F segregated at the Σ3 (111)[1$\bar{1}$0] symmetric tilt grain boundary in fcc Ir, 0.77 nm² per solute atom / r2SCAN (remark: this method missed its lab check) / segregation energy from a substitutional site in bulk Ir (negative if bound) (most stable site): -0.30 eV
silicon at the coincidence-lattice interface of iridium (111) with the (0001) face of β-phase Si$_{3}$N$_{4}$, substitutional at the Ir site under greatest compression, 1.60 nm² per solute, 25:3 supercell matching, rotation 30°, in-plane strain in Si$_{3}$N$_{4}$ of 3.2% and 3.2% / r2SCAN (remark: not checked against measurements; an idealized interface, with no sites tried inside the Si3N4) / segregation energy from a substitutional site in bulk Ir (negative if bound): -0.55 eV